Simulation summary

formula; system; method; quadrupole coupling eQVzz/h of ²⁷Al [MHz]; field-gradient asymmetry η; net spin on the atom (in its Voronoi cell) [electrons]; net s spin on the atom (in its PAW sphere) [electrons]; net p spin on the atom (in its PAW sphere) [electrons]; net d spin on the atom (in its PAW sphere) [electrons]
wurtzite AlN; B_Al–Sc_Al complex, charge +1, spin 1/2, about Cs symmetry, nucleus: Al with 4 N at 1.87 to 1.93 Å, 1.93 Å from the atom with the most spin; HSE06; 6.27; 0.00; 0.001; -0.003; -0.005; 0.004